Calculated properties

At the r2SCAN shifted to the HSE06 gap level, Na4Sn3S8 in C2/c shows a long-wavelength refractive index of 2.23, an optical permittivity ε_opt of 4.98, a refractive index at 589 nm of 2.37, a static electronic birefringence of 0.051, a refractive-index anisotropy at 589 nm of 0.060 and an Abbe value of 10.
At the DFT-HSE06 level, BaCuO2 in P4/mmm shows a me* (lightest direction) of 0.34 m_0, a me* (heaviest direction) of 0.41 m_0, a me* (DOS) of 0.39 m_0, an effective conduction band density of states (300 K) of 6e+18 cm^-3, a valence-band hole effective mass of 0.69 m_0 and a minimum hole effective mass over all directions of 0.46 m_0.
According to r2SCAN+U, Cr2Ti2O7 in C2/m has an enthalpy of formation of -2.73 eV per atom.
According to DFT-r2SCAN, ScTi2AuN in P4/mmm has a volume-normalised absorption cross-section of a small spherical particle in water over 400–700 nm of 16 μm²/μm³ and a volume-normalised absorption cross-section of a small spherical particle in water over 700–1350 nm of 4.7 μm²/μm³.